DFT results

Compound, Space group, System, Method, Remark, Hole mass (harmonic mean over directions) [m_e]
RbSO4F, P-1, -, PBEsol+D3, doubtful, 6.830
C6H10N4O, P-1, at p = 0.5 GPa, r²SCAN+D3(BJ), doubtful: two programs disagree under rVV10, 4.878
MgAg2SnS4, P-42m, -, SCAN, -, 0.450
chalcopyrite lithium thioindate, -, -, OFR2, -, 0.679